{"formula": "LaTlSeTe", "sg": "R3m", "xc": "TPSS", "formation energy [eV per atom]": -1.32}
{"formula": "Rb2LaBiS4", "sg": "P2/m", "case": "at 1 GPa", "xc": "PET-OMat-S (machine-learned potential)", "bulk modulus [GPa]": 42}
{"formula": "GaCd2LiS4", "sg": "I-4", "case": "+1.5% (001) biaxial strain", "xc": "r2SCAN", "volume [Å³ per atom]": 22.7}
{"formula": "Hf3ZrO8", "sg": "Amm2", "xc": "r2SCAN", "volume [Å³ per atom]": 11.1}
{"formula": "Al2Mo4CN", "sg": "P-31m", "xc": "PET-OMat-S (machine-learned potential)", "remark": "without LO-TO splitting", "highest zone-center phonon frequency [cm⁻¹]": 639}
{"formula": "Zr2Ta3CN4", "sg": "P3m1", "xc": "PBEsol", "bulk modulus [GPa]": 293}
{"formula": "MoSrF6", "sg": "Fm-3m", "xc": "r2SCAN", "net magnetic moment [μB per atom]": 0.25}
{"formula": "ordered CdBe2Se1.5Te1.5", "sg": "P3m1", "xc": "LDA", "remark": "doubtful: it includes the strain energy of another functional's geometry", "formation energy [eV per atom]": -0.43}
{"formula": "beta-cobalt metal", "xc": "LDA", "net magnetic moment [μB per atom]": 1.49, "experimental value": "saturation moment per atom = 1.7 μB (close-packed cubic)"}
{"formula": "Sn2Ga4FeSc2", "sg": "I4/mmm", "case": "+1.5% (001) biaxial strain", "xc": "OFR2", "computed band gap [eV]": 0.00}
{"formula": "Ir7Zr4Ge6", "sg": "Im-3m", "xc": "LDA", "remark": "doubtful: it includes the strain energy of another functional's geometry", "formation energy [eV per atom]": -0.82}
{"formula": "GaMnCuS3", "sg": "P1", "case": "spin-parallel state", "xc": "mBEEF", "largest spin moment on one atom [μB]": 4.357}
{"formula": "MgPbS2", "sg": "I-42d", "xc": "SCAN+rVV10", "mean electron effective mass [electron masses]": 0.51}
{"formula": "Sr3As2O8", "sg": "R-3m", "case": "constrained to the Sr3Nb2O8 lattice", "xc": "PBEsol", "computed band gap [eV]": 3.41}
{"formula": "AuAgNa2S2", "sg": "P-6m2", "xc": "MS0", "volume [Å³ per atom]": 20.6}
{"formula": "HgNi4Hf", "sg": "F-43m", "xc": "HSE06", "density of states within about 0.2 eV of the Fermi level [states/eV per atom]": 0.498, "shear modulus (Hill average) [GPa]": 73.63, "Young's modulus (Hill average) [GPa]": 195.1, "elastic constant C11 [GPa]": 268.1, "elastic constant C12 [GPa]": 143.9, "elastic constant C44 [GPa]": 82.52}